DFT results

Mn3K2Te4 (Ibam)
functional: r²SCAN+rVV10
specific heat at constant volume at 298 K: 0.289 kJ/(kg K)